{"compound": "cobalt (Co)", "space_group": "P6₃/mmc", "system": "(0001) cleavage with Au replacing Co atoms at the fracture plane, 4.78 Au per nm² or 1 per 4 primitive cells of the plane, neutral cell, cut between atomic planes 1.98 Å apart", "method": "DFT (PBEsol)", "remark": "not checked against measurements", "rigid ΔW_sep per Au atom (doped minus pure crystal) [eV]": -0.96, "maximum traction under rigid separation [GPa]": 32.3, "change in peak cohesive stress (σ_max − σ_max,pure)/σ_max,pure [%]": -11.1}